Computed values

Task: estimate the LAK on r2SCAN geometries result for a Zn atom (with a share of the trapped electrons; neighbours O at 1.98, 2.06, 2.09 and 2.22 Å; nearest metal In at 2.55 Å; 2.3 Å from the defect) at an O vacancy holding one H (charge -1; as H on metal; the missing O was bonded to 2 In, 1 Ga and 1 Zn; nearest metals Ga at 2.0 Å, In at 2.2 Å, In at 2.2 Å, Zn at 2.3 Å and In at 3.4 Å) in amorphous 5:1:3 indium-gallium-zinc oxide (remark: such values missed their lab check; a learned potential made the glass; it may ionize in a larger cell; metals trap two of the electrons, and in HSE06 such forms are almost never as stable as charge +1).
Answer: nuclear quadrupole coupling constant C_Q of ⁶⁷Zn -8.3 MHz and asymmetry parameter η of the electric field gradient tensor 0.24

Q: What does harmonic transition-state theory on rev-vdW-DF2 give for the reaction CH3O* → CH3* + O* on Al/Sc-terminated Al3Sc(111) (remark: this method missed its lab check on barriers)?
A: The log10 of the forward rate coefficient in s⁻¹ at 200 °C is 4.1, the log10 of the forward rate coefficient in s⁻¹ at 300 °C is 5.9, the log10 of the forward rate coefficient in s⁻¹ at 400 °C is 7.1 and the common logarithm of the rate constant of the back reaction in s⁻¹ per site, at 300 °C and unit coverages is -6.2.

Task: estimate the DFT-PBEsol result for diffusion of arsenic-site phosphorus via arsenic vacancies in CuAu-I ordered In₀.₅Ga₀.₅As [No. 115] (an ordered alloy, path: the lowest for long-range travel within one plane, charge +1) (remark: a rival form or path lies close; not checked against measurements).
Answer: migration volume ΔVm = ∂Em/∂P 10.6 Å^3, strain derivative of the migration barrier for biaxial strain in the (001) plane (tensile positive) -105 meV/%, min. dE_m/dε over orientations (uniaxial stress ∥ [100], tetragonal cell, tensile ε > 0) -69 meV/% and upper limit over orientations of the change in hopping barrier per unit tensile strain, uniaxially stressed along [100] of the tetragonal cell -26 meV/%

Q: What does DFT-r2SCAN give for an O atom (bonded to 1 In and 3 Ga; 2.50 Å from the defect) at an O vacancy holding one H (charge -1; as H on metal; the missing O was bonded to 1 In and 2 Ga; nearest metals Ga at 1.9 Å, Ga at 2.0 Å, In at 2.2 Å, In at 3.1 Å and Ga at 3.2 Å) in amorphous In-Ga oxide (In:Ga = 1:1) (remark: such values missed their lab check; a learned potential made the glass; it may ionize in a larger cell; metals trap two of the electrons, and in HSE06 such forms are almost never as stable as charge +1)?
A: The C_Q(¹⁷O) is 3.42 MHz and the asymmetry parameter η of the electric field gradient tensor is 0.81.

Q: What does RPBE on rescaled PBEsol geometries give for cleavage through a sheet of Nb on Co sites in the (0001) plane of Co [P63/mmc] (4.78 Nb per nm² or 1 per 4 primitive cells of the plane, neutral cell, cut between atomic planes 1.98 Å apart) (remark: not checked against measurements)?
A: The change in rigid work of separation per Nb atom relative to the pure crystal is 0.03 eV, the maximum traction under rigid separation (estimated at the PBEsol peak-traction opening) is 28.0 GPa and the estimated change in peak cohesive stress (σ_max − σ_max,pure)/σ_max,pure at the PBEsol peak-traction opening is -3.2 %.

Q: What does rev-vdW-DF2//r2SCAN+rVV10 give for the reaction Ru(EtCp)2 → Ru(EtCp)* + EtCp* (Ru(EtCp)2 = bis(ethylcyclopentadienyl)ruthenium) on amorphous Ta2O5 with 4.7 OH per nm² (1.27 nm² cell) (remark: r2SCAN+rVV10 missed its lab check on barriers; a lower path may exist; one patch of a glass that a learned potential made; the slab has a lower form)?
A: The barrier height measured from the adsorbed state is 3.02 eV and the ETS − E(separated reactants) is 1.82 eV.

Task: estimate the r2SCAN+rVV10 result for a shorted MFM stack of NbN(110)/o-Hf₀.₅Zr₀.₅O₂(001) (Pca21)/NbN(110) (8 cation planes thick, ordered alloy, rock-salt NbN strained to fit the film, abrupt single-domain model, polarization counted from cubic fluorite, at the interface that the polarization points away from) (remark: not checked against measurements; the film reconstructed here).
Answer: areal number density of film Zr to electrode N contacts 3.8 per nm², shortest Zr(film)–N(electrode) distance 2.43 Å, average Zr(film)–N(electrode) contact distance 2.60 Å, areal number density of film Zr to electrode Nb contacts 10.1 per nm², shortest Zr(film)–Nb(electrode) distance 2.90 Å and average Zr(film)–Nb(electrode) contact distance 3.44 Å

Task: estimate the HISS + one-dimensional multiphonon theory with HSE06 coupling result for interstitial Ir in α-Al2O3 [R-3c] (net spin 0 μB at charge +3 and 1 μB at charge +2, in a metastable form at charge +3) (remark: the same atoms are lower as another defect; the carrier changes its orbital on the way; from an extrapolated curve; other routes probably dominate; such values missed their lab check badly, and real capture can be far faster).
Answer: electron capture cross section by direct multiphonon emission at 300 K for the defect in charge state +3 9.6e-19 cm²

Task: estimate the harmonic transition-state theory on rev-vdW-DF2 result for *MoF₆ + *Si → *MoF₅ + *SiF on Mo(110) (remark: this method missed its lab check on barriers; only an estimate, as no saddle converged; further bonds break past the saddle).
Answer: common logarithm of the rate constant of the back reaction in s⁻¹ per site, at 300 °C and unit coverages -9.8

Q: What does DD-r2SCAN give for gold at the gallium position in indium gallium zinc oxide [No. 10] (ordered cations, spin moment of 1 μB in the +1 charge state and 0 μB in the 0 charge state) (remark: such values missed their lab check)?
A: The relaxation energy in charge state +1, from the equilibrium geometry of charge state 0 is 0.89 eV, the Huang–Rhys factor on the q = +1 potential energy surface, starting from the q = 0 structure is 27, the 1D effective phonon energy ħΩ, charge +1, +1/0 CCD is 27 meV, the relaxation energy in charge state 0, from the equilibrium geometry of charge state +1 is 0.94 eV, the Huang–Rhys factor on the q = 0 potential energy surface, starting from the q = +1 structure is 26 and the 1D effective phonon energy ħΩ, charge 0, +1/0 CCD is 31 meV.

Task: estimate the optB88-vdW//rev-vdW-DF2 result for SiH₃Cl/NiSi₂(111) (Si-terminated) (remark: the same calculation in rev-vdW-DF2 missed its lab check on binding energies).
Answer: free energy of adsorption with harmonic vibrational contributions at 200 °C and 10 Pa 0.72 eV, free energy of adsorption with harmonic vibrational contributions at 300 °C and 10 Pa 0.93 eV and free energy of adsorption with harmonic vibrational contributions at 400 °C and 10 Pa 1.13 eV

Q: What does harmonic transition-state theory on rev-vdW-DF2 give for the reaction cyclo[CCCHCHCHCH]* → CCHCHCHCHC* on Si-terminated C54-TiSi2(111) (remark: this method missed its lab check on barriers; the surface itself rearranges; a much lower path may exist)?
A: The log10 of the forward rate coefficient in s⁻¹ at 200 °C is -8.2, the log10 of the forward rate coefficient in s⁻¹ at 300 °C is -4.6, the log10 of the forward rate coefficient in s⁻¹ at 400 °C is -2.0 and the 300 °C reverse rate constant, log10(k/s⁻¹) is 3.6.